Calculated properties

splitting of surface-bound NH3 into surface-bound NH2 and one H adatom on Mo(321) with C6H5C2H5 preadsorbed at an areal density of 1.2 nm⁻², 1.67 nm² cell, PhEt: ethylbenzene
functional: rev-vdW-DF2
N-H distance in the transition state (breaking bond): 1.36 Å
magnitude of the transition state's imaginary frequency (rigid slab): 1244 cm-1
net Bader charge on the adsorbate in the transition state: -0.31 e
zero-point correction to the forward barrier: -0.16 eV